Calculated properties

compound	case	theory	remark	change in adsorption energy from the clean surface (positive if weaker) [eV]
MoCl4 on O-precovered Mo(110) (10.7 O/nm²)	lateral cell area: 1.12 nm²	r2SCAN+rVV10//rev-vdW-DF2	the same calculation in rev-vdW-DF2 missed its lab check on clean surfaces; it may split as it lands; a ligand has nearly left the adsorbed molecule; an adsorbed state may be short-lived; the layer has a lower arrangement that the search missed	2.92
CH3CHOH adsorbed on a (0001) ruthenium surface already carrying 1.9 ethylcyclopentadienyl ligands per square nanometer	lateral cell area: 1.59 nm²	RPBE//rev-vdW-DF2	the same calculation in rev-vdW-DF2 missed its lab check on clean surfaces; the clean surface's cell may differ in width	0.23